DFT results

compound, system, method, result
gaseous Ru(chd)⁺, "doublet, cation of: (1,3-cyclohexadiene)ruthenium", ωB97X-D3(BJ), "net Hirshfeld charge on the Ru atom 0.64 e; Hirshfeld charge on the 1,3-cyclohexadiene ligand 0.36 e; spin population (Hirshfeld) of the ruthenium atom 1.03; Hirshfeld spin population on the 1,3-cyclohexadiene ligand -0.03"
gaseous Ru(C4H6)(CO), name: (butadiene)(carbonyl)ruthenium, ωB97X-D3(BJ), net Hirshfeld charge on the Ru atom 0.32 e; Hirshfeld charge on the butadiene ligand -0.18 e; sum of Hirshfeld atomic charges over the CO ligand -0.15 e